{"formula": "RuCo3", "sg": "P-6m2, No. 187", "case": "under 20 GPa pressure", "xc": "GGA-PBEsol", "density of states within about 0.4 eV of the Fermi level [states/eV per atom]": 1.070, "largest spin moment on one atom [μB]": 1.506}
{"formula": "MnFe2CoPt8", "sg": "Pmm2, No. 25", "xc": "GGA-PBE", "density of states within about 0.4 eV of the Fermi level [states/eV per atom]": 0.842, "spin polarisation near the Fermi level [%]": -19.72, "largest spin moment on one atom [μB]": 3.701}
{"formula": "Co3NiSi4", "sg": "P2_1, No. 4", "case": "+4.5% (100) biaxial strain", "xc": "PBE+rVV10L", "remark": "doubtful: the average over energy may be far from the value at the Fermi level itself, and can even change the other way", "density of states within about 0.4 eV of the Fermi level [states/eV per atom]": 0.407}
{"formula": "WReSeTe3", "sg": "Pm, No. 6", "xc": "optB88-vdW", "density of states within about 0.4 eV of the Fermi level [states/eV per atom]": 0.447}
{"formula": "W3Mo", "sg": "P-1, No. 2", "xc": "GGA-PBEsol", "density of states within about 0.4 eV of the Fermi level [states/eV per atom]": 0.522, "energy relative to the P2/m order [meV/atom]": -1.148}
{"formula": "VSn4S9Se", "sg": "P3m1, No. 156", "xc": "r²SCAN", "density of states within about 0.4 eV of the Fermi level [states/eV per atom]": 0.161, "spin polarisation near the Fermi level [%]": 79.92, "largest spin moment on one atom [μB]": 1.422}
{"formula": "TaSnSe4", "sg": "P-3m1, No. 164", "xc": "PBE+D3(BJ)", "remark": "doubtful", "density of states within about 0.4 eV of the Fermi level [states/eV per atom]": 0.546}
{"formula": "FeCo3", "sg": "P-6m2, No. 187", "xc": "LDA", "density of states within about 0.4 eV of the Fermi level [states/eV per atom]": 1.097, "spin polarisation near the Fermi level [%]": -61.20, "largest spin moment on one atom [μB]": 2.525}
{"formula": "Bi3TiAl2O9", "sg": "P4/mmm, No. 123", "xc": "LDA", "remark": "doubtful", "density of states within about 0.4 eV of the Fermi level [states/eV per atom]": 0.184}
{"formula": "TiV2NbO8", "sg": "Pmmm, No. 47", "xc": "GGA-PBEsol", "density of states within about 0.4 eV of the Fermi level [states/eV per atom]": 0.468, "spin polarisation near the Fermi level [%]": 79.66, "largest spin moment on one atom [μB]": 1.096}
{"formula": "Zr5AsPTe4", "sg": "R3m, No. 160", "case": "-1% (0001) biaxial strain", "xc": "PBE+D3(BJ)", "density of states within about 0.4 eV of the Fermi level [states/eV per atom]": 0.313, "energy relative to the unstrained cell [meV/atom]": 2.052, "mean in-plane stress, positive in tension [GPa]": -1.424}
{"formula": "Hf2Sb", "sg": "P4/nmm", "xc": "rVV10", "density of states within about 0.4 eV of the Fermi level [states/eV per atom]": 0.737}
{"formula": "RhCoAs", "sg": "Pnma, No. 62", "case": "+3.6% [010] uniaxial strain, lateral dimensions fixed", "xc": "GGA-PBEsol", "density of states within about 0.4 eV of the Fermi level [states/eV per atom]": 0.882, "spin polarisation near the Fermi level [%]": -25.05, "largest spin moment on one atom [μB]": 0.422}
{"formula": "WSb2", "sg": "C2/m, No. 12", "xc": "WC", "density of states within about 0.4 eV of the Fermi level [states/eV per atom]": 0.467}
{"formula": "Pt3NiCu8", "sg": "Pmmm", "case": "+0.75% uniaxial strain along [100]", "xc": "r2SCAN+rVV10", "density of states within about 0.4 eV of the Fermi level [states/eV per atom]": 0.549}
{"formula": "FeCo3S8", "sg": "R-3, No. 148", "case": "(0001) biaxial strain, ε_∥ = +2%, ε_⊥ = 0", "xc": "LDA", "density of states within about 0.4 eV of the Fermi level [states/eV per atom]": 0.524, "spin polarisation near the Fermi level [%]": 36.62, "largest spin moment on one atom [μB]": 0.790}